Calculations on Cs2SrSnTe4 (I-42m) (on the lattice of Rb2SrSnTe4) with r²SCAN (remark: without LO-TO splitting) yield a top optical phonon of 181 cm-1.
With r²SCAN, we obtain for Be2Zn2TeSe3 (Pm) (+1% biaxial strain in the (100) plane) a lowest optical phonon at the zone centre (negative if imaginary) of 56.19 cm⁻¹, a mean electronic relative permittivity of 6.328 and a long-wavelength refractive index (mean over directions) of 2.515.
With r²SCAN, we obtain for In2Mg6O (P4/mmm) a volume of 19.1 Å³/atom.
With N12-SX, we obtain for K2HfH6 (P-62m) (+1.5% biaxial strain in the (0001) plane, other dimensions held) a calculated smallest direct gap of 5.319 eV.
Calculations on BaNiSn3 (I4mm) (biaxial ε_∥ = +1%, (001) plane) with r²SCAN yield a volume of 25.9 Å³/atom.
Calculations on Al3NbV2 (C2/m) with LDA (remark: doubtful: it includes the strain energy of another functional's geometry) yield an energy of mixing from VAl and NbAl in the Cmmm structure of 8.414 meV/atom.
Calculations on Cu2PdTi3 (P4/mmm) with PBEsol yield a resistivity times mean free path, ρλ (along c) of 8.347 10⁻¹⁶ Ω m².
With PBEsol, we obtain for CaO8P2Si (C2/m) a lowest optical phonon at the zone centre (negative if imaginary) of 23.42 cm⁻¹, a mean electronic relative permittivity of 2.939 and a long-wavelength refractive index (mean over directions) of 1.714.
Calculations on HfSc2Te4 (Cmmm) with HSE06 yield a density of states within about 0.2 eV of the Fermi level of 0.442 states/eV per atom, a shear modulus (Hill average) of 34.54 GPa, a Young's modulus (Hill average) of 84.93 GPa, a Poisson's ratio (Hill average) of 0.230, a longitudinal speed of sound in a polycrystal of 3.836 km/s and a transverse speed of sound in a polycrystal of 2.273 km/s.
Calculations on CrHf2Rh (P4/mmm) with r²SCAN yield a density of 12.55 g/cm³, a mean distance to the nearest neighbour of 2.797 Å, a lattice constant a of 3.225 Å, a lattice constant c of 6.509 Å and a mean distance from the Cr site to its 8 nearest neighbours of 2.793 Å.
Calculations on HfRuIr6 (P4/mmm) with AM05 yield an energy of formation of -0.36 eV/atom.
With LDA, we obtain for ordered MgS0.25Se0.75 (Pm-3m) (uniaxial [001] strain of -1.5%) an energy relative to the unstrained cell of 1.841 meV/atom and a uniaxial stress, positive in tension of -2.062 GPa.